Simulation summary

According to ωB97M-V//ωB97X-D3(BJ), the gas-phase dissociation LaCl2(NHtBu)⁻ → LaCl(NHtBu) + Cl⁻ (remark: not checked against measurements) has a reaction energy for dissociation at 0 K of 2.72 eV.

At the ωB97M-V//ωB97X-D3(BJ) level, the gas-phase dissociation Hf(OMe)4(py)⁺ → Hf(OMe)3(py) + OCH3⁺ (rearranged) (py: pyridine) (remark: not checked against measurements) shows a reaction energy for dissociation at 0 K of 3.60 eV.

According to ωB97M-V//ωB97X-D3(BJ), the gas-phase dissociation TiH(iPr)3⁻ → Ti(iPr)3 + H⁻ (remark: not checked against measurements) has a reaction energy for dissociation at 0 K of 3.01 eV.

According to ωB97M-V//ωB97X-D3(BJ), the gas-phase dissociation Ga(dmae)⁺ → Ga + dmae⁺ (rearranged) (dmae: 2-dimethylaminoethoxo) (remark: not checked against measurements) has a reaction energy for dissociation at 0 K of 1.49 eV.

According to ωB97M-V//ωB97X-D3(BJ), the gas-phase dissociation MnCp(CO)2(OH2)⁺ → MnCp(CO)2 + H2O⁺ (remark: not checked against measurements; the double hybrid and the other functionals disagree; a ground state's spin is unsure) has a reaction energy for dissociation at 0 K of 6.91 eV.

At the ωB97M-V//ωB97X-D3(BJ) level, the gas-phase dissociation CrO2(OH)(OtBu)⁻ → CrO(OH)(OtBu) + O⁻ (remark: not checked against measurements; the double hybrid and the other functionals disagree) shows a reaction energy for dissociation at 0 K of 5.38 eV.

According to ωB97M-V//ωB97X-D3(BJ), the gas-phase dissociation As(NH2)(OtBu)2⁻ → As(NH2)(OtBu)⁻ + OtBu (remark: not checked against measurements; the ion is at best metastable) has a reaction energy for dissociation at 0 K of 2.27 eV.

At the ωB97M-V//ωB97X-D3(BJ) level, the reaction MoF$_{5}$(NiPr$_{2}$)⁺(g) → MoF$_{4}$(NiPr$_{2}$)(g) + F⁺(g) (remark: not checked against measurements; the ion is at best metastable) shows a reaction energy for dissociation at 0 K of 11.54 eV.

At the ωB97M-V//ωB97X-D3(BJ) level, the gas-phase dissociation VCpF⁻ → VF⁻ + Cp (remark: not checked against measurements; a ground state's spin is unsure; the ion is at best metastable; a dipole-bound anion wouldn't show in this basis) shows a reaction energy for dissociation at 0 K of 3.50 eV.

According to ωB97M-V//ωB97X-D3(BJ), the gas-phase dissociation Zr(NMe2)3(O2CH)⁻ → Zr(NMe2)2(O2CH) + NMe2⁻ (remark: not checked against measurements; the ion is at best metastable) has a reaction energy for dissociation at 0 K of 3.15 eV.

According to ωB97M-V//ωB97X-D3(BJ), the gas-phase dissociation Ti(NMe2)3(O2CH)⁺ → Ti(NMe2)3 + O2CH⁺ (rearranged) (remark: not checked against measurements) has a reaction energy for dissociation at 0 K of 5.47 eV.

According to ωB97M-V//ωB97X-D3(BJ), the gas-phase dissociation BH(NMe2)2⁺ → BH(NMe2) + NMe2⁺ (rearranged) (remark: not checked against measurements) has a reaction energy for dissociation at 0 K of 2.90 eV.

According to ωB97M-V//ωB97X-D3(BJ), the gas-phase dissociation S(OEt)2⁻ → S(OEt) + OEt⁻ (remark: not checked against measurements) has a reaction energy for dissociation at 0 K of 1.17 eV.

According to ωB97M-V//ωB97X-D3(BJ), the gas-phase dissociation NbPhF4⁺ → NbF4⁺ + Ph (remark: not checked against measurements) has a reaction energy for dissociation at 0 K of 1.79 eV.

According to ωB97M-V//ωB97X-D3(BJ), the gas-phase dissociation Fe(chd)(CO)3⁺ → Fe(CO)3⁺ + chd (chd: 1,3-cyclohexadiene) (remark: not checked against measurements; far from the other functionals; the double hybrid and the other functionals disagree) has a reaction energy for dissociation at 0 K of 1.90 eV.

According to ωB97M-V//ωB97X-D3(BJ), the gas-phase dissociation MnCp(CO)(PF3)⁺ → MnCp(PF3) + CO⁺ (remark: not checked against measurements; a ground state's spin is unsure) has a reaction energy for dissociation at 0 K of 8.71 eV.

According to ωB97M-V//ωB97X-D3(BJ), the gas-phase dissociation V(SiMe3)Cl3⁻ → VCl3 + SiMe3⁻ (remark: not checked against measurements) has a reaction energy for dissociation at 0 K of 4.05 eV.

According to ωB97M-V//ωB97X-D3(BJ), the gas-phase dissociation LaCl2(NiPr2)⁻ → LaCl2 + NiPr2⁻ (remark: not checked against measurements) has a reaction energy for dissociation at 0 K of 3.94 eV.

According to ωB97M-V//ωB97X-D3(BJ), the gas-phase dissociation TiCl4(py)⁻ → TiCl4⁻ + pyridine (py: pyridine) (remark: not checked against measurements; far from the other functionals) has a reaction energy for dissociation at 0 K of 0.37 eV.

At the ωB97M-V//ωB97X-D3(BJ) level, the gas-phase dissociation LaCl2(OEt)⁺ → LaCl(OEt) + Cl⁺ (remark: not checked against measurements) shows a reaction energy for dissociation at 0 K of 9.18 eV.

At the ωB97M-V//ωB97X-D3(BJ) level, the gas-phase dissociation YH(OiPr)2⁺ (rearranged) → YH(OiPr)⁺ + OiPr (remark: not checked against measurements) shows a reaction energy for dissociation at 0 K of 3.45 eV.

According to ωB97M-V//ωB97X-D3(BJ), the gas-phase dissociation Ru(CO)3(NCMe)⁺ → Ru(CO)2(NCMe)⁺ (rearranged) + CO (NCMe: acetonitrile) (remark: not checked against measurements; far from the other functionals) has a reaction energy for dissociation at 0 K of 1.45 eV.

At the ωB97M-V//ωB97X-D3(BJ) level, the gas-phase dissociation LaCl2(OSiMe3)⁻ → LaCl2⁻ + OSiMe3 (remark: not checked against measurements) shows a reaction energy for dissociation at 0 K of 5.60 eV.

According to ωB97M-V//ωB97X-D3(BJ), the gas-phase dissociation LaH(iPr)2⁺ → La(iPr)2⁺ + H (remark: not checked against measurements) has a reaction energy for dissociation at 0 K of 0.93 eV.